Simulation summary

When gaseous RuH2(CO)3⁻ (doublet, anion of: tricarbonyldihydridoruthenium) is calculated with ωB97X-D3(BJ), the smallest angle subtended at ruthenium by its carbon and hydrogen neighbours is 82 degrees, the widest angle at ruthenium between Ru–C and Ru–H bonds is 176 degrees and the θ(H–Ru–H) is 86 degrees.